Calculated properties

Crystal & Symmetry & System & Method & Remark & Result \\
\hline
diamond cubic Si & Fd-3m & Al-Co pair (Al_Si–Co_i), charge 0, spin 1, about C3v symmetry, nucleus: Si with 4 Si at 2.36 to 2.39 Å and 1 Co at 2.77 Å, 2.77 Å from the atom with the most spin, mean of 3 alike & hybrid DFT (HSE06) & the isotropic part lacks core polarization & isotropic HFCC of ²⁹Si -9.86 MHz; silicon-29 dipolar hyperfine coupling constant (A∥ − A_iso)/2 -0.68 MHz \\
w-GaN:B with B at 4.17% of cation sites & - & (0001) thin film, -3% epitaxial strain, one Ga46B2N48 SQS supercell, lowest unconstrained path found for ferroelectric switching of 48 f.u. & HSE06 on r²SCAN+rVV10 geometries & not checked against measurements & ΔE_sw (switching barrier) 119.8 meV per formula unit \\
Re3Ge7 & Cmcm & r2SCAN structure, axes a < b < c & r²SCAN + spin-orbit coupling & - & average Fermi velocity 2.46 ×10⁵ m/s \\
gas-phase dissociation SnMeCl → SnCl + CH3 & - & - & B2GP-PLYP-D3(BJ)//ωB97X-D3(BJ) & not checked against measurements & dissociation energy at 0 K 2.33 eV \\
splitting of CHCHC* into CHC* and CH* on the (111) face of rhodium with preadsorbed iodine at 4.0 × 10¹⁴ cm⁻² & - & surface cell area 1.01 nm² & optB88-vdW//rev-vdW-DF2 & the same calculation in rev-vdW-DF2 missed its lab check on clean surfaces' barriers & activation barrier relative to the adsorbed reactant 1.25 eV; reverse barrier referenced to the products adsorbed separately 0.91 eV; ΔE_a,app (covered − clean), with gas-phase reference states 0.65 eV \\
bare C54-TiSi2(001) & - & Mo atom (in F4Mo; bonded to 4 F, and to 2 Si of the surface) of reacted MoF6 (split into F4Mo (on Si and Ti) and 2 × F (on Ti)), coverage 0.64 per nm² & r²SCAN ΔSCF on r²SCAN+rVV10 geometries & its lab check passed, but had no case like this; the thin slab distorts; the surface is metastable, as it has a lower form; its calibration, in a metal, may not carry over; other products may be lower; less sure for a transition metal in a compound & Mo 3d5/2 binding energy (referenced to the Fermi level, calibrated to one measured line) 229.07 eV \\
amorphous InGaZnO4 & - & O atom (of a hydroxyl; neighbours Ga at 2.02 Å (which has 5 O), Ga at 2.08 Å (4 O), Zn at 2.10 Å (5 O); H at 0.971 Å; 0.97 Å from the defect) at an O vacancy holding two H (charge +2; as one H on metal and a hydroxyl; the missing O was bonded to 1 In and 2 Ga; nearest metals Ga at 1.9 Å, Ga at 2.1 Å, In at 2.3 Å, Zn at 2.9 Å and Zn at 3.1 Å) & LAK ΔSCF on r²SCAN geometries & a learned potential made the glass; includes a lasting rearrangement of the glass; without the cell's charged background, about 0.2 eV higher per unit of positive charge & O 1s chemical shift in binding energy, referenced to the average of all O sites in the defect-free film 2.02 eV \\
α-quartz SiO2 & P3221 & Os substituting for Si (Os_Si), spin state with total moment 0 μB for defect charge 0 and 1 μB for defect charge -1, metastable form of the defect at charge -1 & r²SCAN + one-dimensional multiphonon theory with HSE06 coupling & the spin is unsure; a lower electronic state was found; the carrier changes its orbital on the way; a real capture probably passes through an excited state; from an extrapolated curve; other routes probably dominate; such values missed their lab check badly, and real capture can be far faster & direct multiphonon-emission cross section for valence-band hole capture at 300 K, q = -1 3e-22 cm² \\